Formula, Symmetry, System, Functional, Remark, Calculated bandgap [eV]
AlNi6Nb, P-6m2, -, PBEsol, -, 0.00
TaPd, P4/nmm, -, AM05, -, 0.00
Ni10PtFe, C2/m, -2.4% uniaxial strain along [010], r²SCAN+rVV10, -, 0.00
GaCsS2-mC16, -, -, DD-r²SCANH, -, 5.51
CuGeTe, Pmn21, -, HSE06, -, 0.00
Ta2SrS5O, Cm, +1% uniaxial strain along [001], HSE06, -, 2.10
triclinic W2La2O9, -, -, PBEsol+SOC, -, 2.99
ordered NbVGe0.5Si0.5, P4mm, -, optB86b-vdW, -, 0.00
AlGa5P4Sb2, Pmm2, +0.75% biaxial strain in the (001) plane, r2SCAN, -, 0.70
Ti4WRu, P4/mmm, -, OFR2, -, 0.00
GaBNAs, P-6m2, -1% biaxial strain in the (0001) plane, LC-ωPBE, -, 4.15
Al3Rh2, P-3m1, -, PBEsol+DMFT, -, 0.00
ordered Mg0.8Zn0.2O, I4/mmm, at 9 GPa, DD-r²SCANH, -, 6.61
Si6GeCSn4, C2, "+2.4% biaxial strain in the (001) plane, other dimensions held", PBEsol, -, 0.00
La2MgN2, Fmmm, -, TASK, -, 0.00
CdInF2Cl, P4mm, -, HSEsol, -, 2.61
ordered TaMo0.5W0.5C, P3m1, -, LDA (VWN), -, 0.00
RuBa2N2, I4/mmm, -, r2SCAN, doubtful: the gap is so narrow that the bands may be crossed or inverted, 0.08
La8AgAuAl2, I4/mmm, +3% shear strain between [100] and [001], HSE06, -, 0.00
CuPtTiMg, F-43m, on the lattice of MgTiPtPd, HSE06, -, 0.00
SbNO, Cc, -0.5% biaxial strain in the (001) plane, HSE06, -, 2.75
HgBeMg2Te4, P-42m, -, DD-RSH-CAM, -, 2.04
GaScBa, P4/nmm, -, WC, -, 0.00
GeTiO4, P21/c, on the lattice of GeSiO4, r2SCAN, -, 2.62
MgV2Br6, C2/m, on the lattice of MgV2Cl6, HISS, -, 4.46
ordered Sn0.5Si0.5O2, Pmn2_1, on the lattice of SnGeO4, r²SCAN+rVV10, -, 1.91
Ga3AuSr2, P-6m2, -, LDA, -, 0.00
TaNbCo6, Fm-3m, +3% biaxial strain in the (110) plane, r2SCAN, -, 0.00
Pb4GeS3Se2, I4mm, -, LDA, -, 0.31
AgAuN4Te2, P-1, "+1.5% uniaxial strain along [010], other dimensions held", HISS, "doubtful: a control may not isolate what it is meant to, or may not be quite as described", 0.69
GaPTe2, R-3m, -, HSE06, -, 0.00
Bi3Cs3Te2SSe3, Cm, -, DD-RSH-CAM, -, 1.67